Simulation summary

With r²SCAN, we obtain for Y2Ag2Zn15 [R-3m] an interband ε2 (3 eV) of 18 and an interband ε2 (5 eV) of 6.1.

With r²SCAN, we obtain for ordered RhSn0.75Ge0.25 [Pm] a unscreened plasma energy of free electrons of 4.97 eV, a least unscreened plasma energy over polarisations of 2.84 eV, a lowest plasmon of 16.58 eV, a plasmonic quality −ε1/ε2 at 633 nm of 0.06, a sunlight absorbed by an opaque piece of 44 % and a daylight through a 10 nm film of 29 %.

With r²SCAN, we obtain for HfZr2Au4Sn4 [I-42m] a shear modulus of 42.3 GPa, a Young's modulus of 112 GPa, a Poisson ratio of 0.32, a density of 10.1 g/cm³, a hydrostatic bulk modulus of 104 GPa and a universal anisotropy index of 0.39.

With r²SCAN, we obtain for skutterudite CoAs3 [Im-3] an electrons per atom (filled shells, Co 3d) of 7.9, a band centre from the valence band top (filled shells, Co 3d) of -2.55 eV, an electrons per atom (filled shells, As 4s) of 1.7, a band centre from the valence band top (filled shells, As 4s) of -11.58 eV, an electrons per atom (filled shells, As 4p) of 3.4 and a band centre from the valence band top (filled shells, As 4p) of -4.16 eV.

With r²SCAN, we obtain for gamma-Na2ZrF6 a nearest neighbours (Zr–F) of 2.01 Å and a nearest neighbours (Na–F) of 2.23 Å.

Calculations on ScRh2Al [P4/mmm] with r²SCAN yield a reflectance (450 nm) of 47 %, a reflectance (550 nm) of 47 %, a reflectance (633 nm) of 50 % and a reflectance (650 nm) of 51 %.

With r²SCAN, we obtain for Hf4AlC2 [Cmcm] an elastic constant (C44) of 92.9 GPa, an elastic constant (C55) of 140 GPa and an elastic constant (C66) of 161 GPa.

With HSE, we obtain for La7Br12Cl [R-3] a calculated band gap of 0.26 eV.

With r²SCAN, we obtain for Hf3Rh2Ga3 [P-62m] a mean Bader basin volume (Hf) of 13.8 Å³, a mean Bader basin volume (Rh) of 20.5 Å³ and a mean Bader basin volume (Ga) of 19.5 Å³.

Calculations on YAgS2 [P3m1] with r²SCAN yield a mean electron mass of 0.98 m_e.

Calculations on Cs3NiCl5 [P-1] with r²SCAN+U+rVV10 shifted to the HSE06 gap yield a refractive index at 589 nm (at 31° from c) of 1.67, a refractive index at 589 nm (along a) of 1.67 and a refractive index at 589 nm (at 46° from b) of 1.70.

With r²SCAN, we obtain for La2Rh5Ga4 [Fmmm] an interband ε2 (0.5 eV) of 87, an interband ε2 (0.75 eV) of 73, an interband ε2 (1 eV) of 35, an interband ε2 (1.25 eV) of 25, an interband ε2 (1.5 eV) of 20 and an interband ε2 (2 eV) of 16.